Calculated properties

Crystal	Symmetry	Case	Functional	Remark	Result
SnCd2Br6	C2/m	ultrathin sheet, 2 layers	HISS+SOC	-	electron affinity (EA) 3.44 eV
HgGeSb2	I-42d	-	LDA	-	D(E) averaged from about 0.2 eV below to about 0.2 eV above EF 0.086 states/eV per atom
InGa2AlP4	P3m1	(11-20) surface, 5.9 Å film	r²SCAN	-	electron affinity (EA) 4.43 eV
TaHf2SSe5	-	neutral antisite S on the Se sublattice (SSe) (site 2 of 5) in a sheet, 27-atom cell, from the pure elements	optB88-vdW	doubtful: it includes the strain energy of another functional's geometry	formation enthalpy -0.66 eV
Cd3Pb4S5Te2	P1	-	DD-PBE0	-	computed widest DOS gap near the Fermi level EF 0.913 eV; computed energy separation between the highest filled and lowest empty states 0.913 eV
PdHf2Si2	P4/mbm	substitutional Zr impurity at the Hf site (ZrHf), 1 in 12	r²SCAN	-	D(E) averaged from about 0.4 eV below to about 0.4 eV above EF 0.313 states/eV per atom
Si5C7	Pmm2	neutral antisite Si on the C sublattice (SiC) (site 6 of 7), 48-atom cell	r²SCAN+D3(BJ)	-	D(E) averaged from about 0.4 eV below to about 0.4 eV above EF 0.107 states/eV per atom
(101)-oriented Cu2CoSc3 surface	P4/mmm	9.0 Å film	HSE06	-	magnetic moment per atom 0.07 Bohr magnetons per atom